First-principles data

Calculations on a surface Ir atom (bonded to 9 Ir, and to 2 C and Ir of the adsorbate; 0.3 Å above the adsorbate-free surface's top heavy atom) beside intact adsorbed (1,3-cyclohexadiene)(methylcyclopentadienyl)iridium on bare Ir(111) (coverage 0.98 per nm²) with r2SCAN on r2SCAN+rVV10 geometries (remark: partly dissociated, with a bond stretched by over 18%) yield a Bader charge on Ir in the ground state of 0.03 e and a Bader atomic charge q(Ir) in the core-hole final state, hole charge counted of -0.12 e.